Q: What does GGA-PBE give for BeZnO2 (P3m1) (+1.5% biaxial strain in the (0001) plane) (remark: without LO-TO splitting)?
A: The top zone-centre optical mode is 817 cm^-1.

Task: estimate the GGA-PBEsol result for tetragonal ordered KTa0.5Nb0.5O3 (P4/mmm, No. 123) (biaxially strained by -0.5% in the (110) plane) (remark: without LO-TO splitting).
Answer: top zone-centre optical mode 840 cm^-1

Q: What does PET-OMat-S (machine-learned potential) give for Ru3Ga (I4/mmm) (remark: without LO-TO splitting)?
A: The top zone-centre optical mode is 232 cm^-1.

Q: What does GGA-PBE give for beta-NiZn (Pm-3m, No. 221) (-1.2% axial strain in the [001] direction) (remark: without LO-TO splitting)?
A: The top zone-centre optical mode is 237 cm^-1.